First-principles data

monoclinic ordered Pt3Te0.5Se3.5 (Cm, No. 8) / DFT-HSE06 / calculated E_g: 0.00 eV
Sc2Ni6B (Fm-3m), +2.4% uniaxial strain along [110] / DFT-r2SCAN / mean atomic volume: 11.8 Å³ per atom
monoclinic Ni2WTiSi2 (P21/m, No. 11) / DFT-PBEsol / calculated E_g: 0.00 eV
orthorhombic ordered Ga0.75Al0.25P0.25As0.75 (Pmm2, No. 25), +3% [100] uniaxial strain / DFT-PBEsol / elastic strain energy: 6.691 meV atom⁻¹ / stress along the uniaxial loading direction (positive for tension): 3.260 GPa
tetragonal Co4EuP3 (P4/mmm, No. 123), biaxial ε_∥ = +2%, (001) plane / DFT-HSE06 / calculated E_g: 0.00 eV
orthorhombic Pd5P (Cmme, No. 67) / DFT-PBEsol / mean atomic volume: 14.4 Å³ per atom
C6H18Si2Se (C2/c) / HSE06+D3 / mass density: 1.343 g/cm³ / average nearest-neighbour interatomic distance: 1.193 Å / a-axis lattice constant: 9.104 Å / b lattice parameter: 10.87 Å / unit cell dimension c: 11.54 Å / interaxial angle β in the conventional cell: 102.5 deg
tetragonal Mn5Ca5O13 (P4/m, No. 83) / DFT-PBEsol (remark: not the ground state) / mean atomic volume: 11.1 Å³ per atom
trigonal NiCo4Rh (P3m1, No. 156) / MACE-MPA-0 (machine-learned potential) / G_H: 97.32 GPa / VRH Young's modulus: 251.7 GPa / elastic stiffness constant C11: 356.3 GPa / elastic stiffness constant C12: 149.5 GPa / elastic stiffness constant C13: 111.7 GPa / elastic stiffness constant C33: 367.7 GPa
monoclinic Zn2BaCs2Se4 (C2/m, No. 12) / DFT-PBEsol / mean atomic volume: 32.1 Å³ per atom
cubic TlRhNbLi (F-43m, No. 216) / sX-LDA / calculated E_g: 0.94 eV
monoclinic Al5InSb6 (Pm, No. 6), biaxial ε_∥ = -0.5%, (001) plane / PET-OMAD-S (machine-learned potential) / mean atomic volume: 29.7 Å³ per atom
SnGeSeTe (R3m), +2% biaxial strain in the (10-10) plane / DFT-PBEsol / elastic strain energy: 4.760 meV atom⁻¹ / average of the two in-plane principal stresses (tension taken as positive): 1.412 GPa
beta-krypton difluoride (P42/mnm, No. 136), at 1 GPa / rev-vdW-DF2 / calculated smallest valence-to-conduction band gap at the same k-point: 2.674 eV
orthorhombic ordered HfGa0.75Al0.25 (Pmm2, No. 25) / r2SCAN+SOC / ΔH_f: -0.55 eV per atom
RbNiO6I (P312) / PET-OMAD-S (machine-learned potential) (remark: without LO-TO splitting) / highest optical phonon frequency at Γ: 662 cm⁻¹